Computed values

| compound | method | closest C(ads)–Ir(surf) contact [Å] | maximum C-C bond length within the adsorbate [Å] |
|---|---|---|---|
| cyclo-C(CH2CH3)CH2CH2CHCH_ads at the Ir(211) surface | rev-vdW-DF2 | 2.12 | 1.55 |